Calculated properties

HSE06 predicts that a neutral nickel-on-cobalt antisite defect in FeCo3Ni3 [P6_3/m, no. 176] (28-atom cell, from the pure elements) (remark: doubtful: it includes the strain energy of another functional's geometry) has a formation energy of -0.26 eV.
mBEEF gives a neutral H interstitial in Ta13W3 [Amm2] (32-atom cell, W-rich) (remark: doubtful: it includes the strain energy of another functional's geometry) a formation energy of -0.41 eV.